Simulation summary

Task: estimate the r²SCAN result for Ba<sub>3</sub>Ca<sub>4</sub>Cl<sub>2</sub>H<sub>12</sub> [P-6].
Answer: bulk modulus B 40 GPa

Q: What does r²SCAN give for the lanthanum bismuth magnesium oxide La<sub>3</sub>BiMgO<sub>4</sub> [I4mm]?
A: The bulk modulus B is 92 GPa.

Task: estimate the r²SCAN+rVV10 result for Mg2Cd2TeSe3 [C2].
Answer: bulk modulus B 49 GPa

As measured, Bi2S3 (Pnma) has a bulk modulus of 36.6 GPa.
Task: estimate the r²SCAN result for bismuthinite (Bi2S3) [Pnma].
Answer: bulk modulus B 28 GPa

Task: estimate the r²SCAN result for YCu8 [Immm].
Answer: bulk modulus B 132 GPa

Task: estimate the GGA-PBEsol result for the Cu-Al compound Cu<sub>9</sub>Al [Pbcm].
Answer: bulk modulus B 154 GPa

Q: What does r²SCAN give for ordered Tl<sub>4</sub>Al<sub>2</sub>SiTe<sub>1.5</sub>Se<sub>5.5</sub> [P1]?
A: The bulk modulus B is 14 GPa.

Task: estimate the r²SCAN result for the barium yttrium scandium telluride BaYScTe<sub>4</sub> [Pnma].
Answer: bulk modulus B 44 GPa

Task: estimate the r²SCAN result for the actinium aluminum oxide AcAlO<sub>3</sub> [Pm-3m].
Answer: bulk modulus B 203 GPa

Q: What does r²SCAN+rVV10 give for Cu<sub>2</sub>SeSiTe<sub>2</sub> [Cmc2<sub>1</sub>]?
A: The bulk modulus B is 65 GPa.

Task: estimate the r²SCAN+rVV10 result for the magnesium aluminum tin nitride MgAl<sub>2</sub>SnN<sub>4</sub> [Pc].
Answer: bulk modulus B 172 GPa

Q: What does r²SCAN+U give for the strontium titanium vanadium oxide Sr<sub>2</sub>TiVO<sub>6</sub> [I4/mmm]?
A: The bulk modulus B is 182 GPa.